Q: What does r²SCAN give for Ge2 Sc1 Y1 (space group Amm2, no. 38)?
A: The vF (rms) is 5.05 10⁵ m/s and the plasma energy ratio max(ħω_p)/min(ħω_p) is 2.70.

Task: estimate the r²SCAN result for Lu4Ir2Sb3 (space group P-3m1).
Answer: vF (rms) 3.66 10⁵ m/s and ωp,mid/ωp,min 1.6

Q: What does r²SCAN give for Pt3 Ta1 (space group Pmmn, no. 59)?
A: The vF (rms) is 4.18 10⁵ m/s.

Task: estimate the r²SCAN result for H1 Mn2 Rh1 (space group I-4m2, no. 119).
Answer: vF (rms) 3.35 10⁵ m/s and majority-minus-minority spin difference in the squared Drude plasma frequency Δ(ω_p²) 0.0 eV²

Q: What does r²SCAN give for Cu2 Mn1 P2 (space group P-3m1, no. 164)?
A: The vF (rms) is 7.25 10⁵ m/s and the majority-minus-minority spin difference in the squared Drude plasma frequency Δ(ω_p²) is 16.8 eV².

Task: estimate the r²SCAN result for B3 Ni4 (space group C2/c, no. 15).
Answer: vF (rms) 2.68 10⁵ m/s

Q: What does r²SCAN give for Mn1 P2 W1 (space group P63/mmc, no. 194)?
A: The vF (rms) is 3.31 10⁵ m/s.

Q: What does r²SCAN give for Pb1 Pd3 S2 Tl1 (space group R-3m, no. 166)?
A: The vF (rms) is 2.97 10⁵ m/s and the ωp,mid/ωp,min is 1.0.